{"compound": "amorphous Si28B24N54C8H10 cell representing SiBCN with 8 at.% H", "system": "one CO2 molecule, at the TS, bottleneck of one cell, d(center–nearest atom) = 2.43 Å in the unperturbed host, guest–host d_min = 1.92 Å for O···H", "method": "r2SCAN+rVV10", "remark": "the glass is a bond-switching model; for the intact gas, which may also react with the glass; the gas reacts beyond the saddle", "7th highest harmonic frequency from the guest-only partial Hessian [cm⁻¹]": 180, "8th highest harmonic frequency from the guest-only partial Hessian [cm⁻¹]": 120}
{"compound": "interstitial Al in amorphous MgSiO3", "system": "charge state q = 0, lowest-energy site per supercell, averaged over supercells", "method": "r2SCAN", "remark": "not checked against measurements; a learned potential made the glass; charge or spin leaves the guest in some cells; the glass settled further in some cells", "heat of solution relative to bulk Al [eV]": 0.84, "solution energy relative to an isolated Al atom [eV]": -2.75}
{"compound": "a free-standing (011) film of 5 cation layers cut from non-polar orthorhombic (Pbcn) ZrO2", "system": "indexed on a 5.0 × 5.6 × 5.2 Å cell, bare", "method": "r2SCAN+rVV10", "remark": "the same calculation in HSE06 missed its lab check; the Pbcn crystal isn't quite a minimum; it may have no barrier to the lower form; only metastable; the k-mesh can miss a band edge", "ionisation energy from the bulk band edge (mean of both faces) [eV]": 6.65}
{"compound": "α-quartz SiO2", "space_group": "P3221", "system": "interstitial Si, charge +3, spin 1/2, about C1 symmetry, nucleus: Si with 4 O at 1.58 to 1.79 Å, part of the defect, 3.64 Å from the atom with the most spin", "method": "HSE06", "remark": "this charge is never the stable one; the isotropic part lacks core polarization", "²⁹Si HFC A_xx (principal value of smallest magnitude) [MHz]": -7.25, "median-magnitude eigenvalue of A(²⁹Si) [MHz]": -7.93, "largest-magnitude principal value of the ²⁹Si hyperfine tensor [MHz]": -11.1}
{"compound": "clean (100) surface of TiN", "system": "surface Ti atom (bonded to 5 N, and to N of the adsorbate; 0.1 Å below the adsorbate-free surface's top heavy atom) beside intact adsorbed NF3, areal coverage of 0.86 per square nanometer", "method": "PBEsol ΔSCF on r2SCAN+rVV10 geometries", "remark": "its lab check passed, but had no case like this; at best metastable, as a reacted form is lower", "XPS chemical shift of Ti 2p3/2 from the substrate component [eV]": -0.02}
{"compound": "Au⁻ + OH channel in DEA to Au(OH) in the gas phase", "method": "PBE0-D3(BJ)//ωB97X-D3(BJ)", "remark": "not checked against measurements", "0 K thermochemical threshold energy [eV]": 0.19}
{"compound": "a free-standing (110) film of 8 cation layers cut from monoclinic (P21/c) HfO2", "system": "with 5 H2O taken up on each face per 38 Å² cell", "method": "r2SCAN+rVV10", "remark": "not checked against measurements", "⟨d_M–O⟩ for surface μ_3-O [angstrom]": 2.08, "mean Bader charge q_B of μ_3-O at the surface [e]": -1.30, "⟨d_M–OH⟩ for 1-coordinate surface OH [angstrom]": 2.09, "mean QTAIM charge of surface OH with 1 nearest-neighbour cation [e]": -0.69, "average M–OH bond length for surface OH coordinated to 2 cations [angstrom]": 2.14, "⟨q_Bader⟩ of μ_2-OH at the surface [e]": -0.68}
{"compound": "amorphous InGaZnO4", "system": "O atom (bonded to 2 In, 1 Ga and 1 Zn; 3.27 Å from the defect) at an O vacancy (charge 0; the missing O was bonded to 2 In and 1 Zn; nearest metals In at 1.8 Å, In at 1.8 Å, Zn at 2.9 Å, Zn at 3.4 Å and Ga at 3.6 Å)", "method": "HSE06 on r2SCAN geometries", "remark": "such values missed their lab check; a learned potential made the glass", "C_Q (e²qQ/h) of ¹⁷O [MHz]": -3.53}
{"compound": "wurtzite AlN with Lu on 33.3% of the cation sites", "system": "(0001) film at 0% biaxial strain, one quasi-random Al32Lu16N48 cell", "method": "r2SCAN+rVV10", "remark": "not checked against measurements", "v_L along c at constant D [km s⁻¹]": 6.63}
{"compound": "Al(C2H5)2I* dissociation into Al(C2H5)I* and C2H5* on the Al-terminated θ-CuAl2(001) surface", "method": "rev-vdW-DF2", "TS Al···C distance (bond cleavage) [angstrom]": 2.63, "absolute value of the transition-state imaginary frequency, frozen slab [cm⁻¹]": 81, "net charge on the adsorbate at the saddle point (Bader partitioning) [e]": -0.55, "zero-point energy correction to the forward activation energy [eV]": -0.01}
{"compound": "elemental silicon", "space_group": "Fd-3m", "system": "interstitial oxygen atom at an extrinsic-type stacking fault lying in the (111) plane, charge state 0, relative to its most stable bulk site", "method": "HSE06 on r2SCAN geometries (VASP)", "remark": "not checked against measurements", "relative energy of the site adjacent to 2 silicon atoms at a distance of 1.8 Å from the middle of the fault [eV]": -0.003, "relative energy of the site adjacent to 2 silicon atoms at a distance of 3.1 Å from the middle of the fault [eV]": -0.040}
{"compound": "gaseous Mo(OiPr)4", "method": "r2SCAN-D4//PBE0-D3(BJ)", "remark": "a ground state's spin is unsure", "E_S − E_T [kJ/mol]": 13.2}
{"compound": "clean AlN(10-10) surface after uptake of 8.6 F atoms/nm²", "system": "removal of one surface atom as AlF3(g), 0.93 nm² supercell", "method": "rev-vdW-DF2//r2SCAN+rVV10", "remark": "not checked against measurements; a rebuilt layer, which a real surface needn't reach; an upper bound", "removal energy at the easiest site found, with any ligands taken from the surface [eV]": 6.38}
{"compound": "ion-pair production in the gas phase (e + Si(SiH3)F3 → Si(SiH3)F2⁺ + F⁻ + e)", "method": "B2GP-PLYP-D3(BJ)//ωB97X-D3(BJ)", "remark": "not checked against measurements", "0 K thermochemical threshold energy [eV]": 10.84}
{"compound": "gas-phase reaction TaF5(NH3) → TaF5 + NH3", "method": "PBE0-D3(BJ)", "Ta-N bond length to the leaving ligand in the reactant [angstrom]": 2.310, "total Wiberg-Mayer bond order to the leaving ligand": 0.38, "relaxed stretching force constant of the bond being broken [N/m]": 124, "Σq_Bader over the atoms of the leaving ligand, reactant state [e]": 0.14, "bond snapping energy (electronic, unrelaxed fragments) [kJ/mol]": 168}
{"compound": "amorphous 1:4:1 indium-gallium-zinc oxide", "system": "O atom (bonded to 1 In and 2 Ga; 3.71 Å from the defect) at interstitial H (charge -1; as H on metal; nearest metals Ga at 1.6 Å, Zn at 2.5 Å, Ga at 2.7 Å, In at 2.9 Å and In at 3.3 Å)", "method": "LAK on r2SCAN geometries", "remark": "such values missed their lab check; a learned potential made the glass; usually not the lowest form at this charge", "C_Q (e²qQ/h) of ¹⁷O [MHz]": 5.08}
{"compound": "bare β-Si3N4(0001)", "system": "surface N atom (bonded to N and 2 Si; 0.1 Å below the adsorbate-free surface's top heavy atom) beside reacted O3 (split into O (on Si) and O2 (on N and Si)), coverage 0.67 per nm²", "method": "HSE06 ΔSCF on r2SCAN+rVV10 geometries", "remark": "its lab check passed, but had no case like this; the surface is metastable, as it has a lower form; other products may be lower; less sure, as electrons probably drifted into a level that the hole pulls down", "BE(N 1s) relative to E_vac of the surface prior to adsorption (single-line experimental calibration) [eV]": 404.93, "XPS chemical shift of N 1s from the substrate component [eV]": 2.27}
{"compound": "beryllium-doped HfO2, monoclinic P21/c polymorph, 3.12% cation-site substitution, 1.56% of O sites vacant as compensation", "system": "film constrained in plane to the (001) net of the polar phase, biaxially strained by 0%, own lowest-energy orientation, alloy modeled by one Hf31BeO63 SQS", "method": "r2SCAN+rVV10", "average Born effective charge of Be [e]": 2.03, "average Born effective charge of Hf [e]": 5.10, "average Born effective charge of O [e]": -2.54}
{"compound": "polar orthorhombic (Pca21) HfO2 with Sc on 12.5% of the cation sites and compensating vacancies on 3.12% of the O sites", "system": "(111) film at +2% biaxial strain, one quasi-random Hf28Sc4O62 cell", "method": "r2SCAN+rVV10", "Sc effective coordination number": 6.0, "average bond length of Sc [angstrom]": 2.139, "Hf effective coordination number": 6.5, "average bond length of Hf [angstrom]": 2.132, "O effective coordination number": 3.4, "average bond length of O [angstrom]": 2.133}
{"compound": "reaction TeH(NCO)(g) + e⁻ → TeH⁺(g) + NCO(g) + 2e⁻", "method": "CCSD(T)//ωB97X-D3(BJ)", "remark": "not checked against measurements", "0 K thermochemical threshold energy [eV]": 11.42}
{"compound": "WOI3 adsorbed on W(110)", "method": "detailed balance with unit sticking on RPBE//rev-vdW-DF2", "remark": "the same calculation in rev-vdW-DF2 missed its lab check on binding energies; some starts fell apart, so it may be short-lived", "log10 k_des (s⁻¹) at 200 °C": -22.0, "log10 k_des (s⁻¹) at 300 °C": -14.8, "log10 k_des (s⁻¹) at 400 °C": -9.8}
{"compound": "Si3Ge:Al (P-4m2, [Al] = 3.8×10²⁰ cm⁻³, 1.04% of Si sites)", "system": "ordered alloy, periodic array of neutral dopants, site beside 2 Si and 2 Ge, at the undoped r2SCAN lattice, site symmetry mm2, no spin-orbit coupling", "method": "TASK on r2SCAN geometries", "remark": "not checked against measurements; another form is close in energy, and other methods may prefer it", "E_VBM − E_F of the pure host at equal hole concentration with a homogeneous compensating background charge [eV]": 0.209}
{"compound": "(Zn, Ta)-codoped w-AlN with Zn on 16.7% and Ta on 8.33% of cation sites", "system": "zero stress, single Al36Zn8Ta4N48 SQS, homogeneous polarization switching via the nonpolar h-BN-like phase", "method": "LDA", "remark": "not checked against measurements", "polarisation switching barrier [meV per formula unit]": 170.5, "energy of the switched state relative to the initial state, with the dopant sites unchanged [meV per formula unit]": 1.9, "P_sp (half the switching charge along c) [μC/cm²]": 132.3}
{"compound": "hydrogen interstitial defect in a-In-Ga-O, In/Ga = 2/1", "system": "E_F at CBM, ½H2 as reference state, 180-atom structure no. 7", "method": "DD-PBE0", "remark": "a learned potential made the glass; the activation energy is too high, to judge by measurements", "sum of the lowest formation energy and the long-range migration barrier, charge +1 [eV]": 0.33}